Formula; Theory; Energy difference ΔE with respect to the starting configuration [eV]
Si: silicon with 3 N and 1 Si added, in charge state +1, structure c4c390; PBEsol; -0.36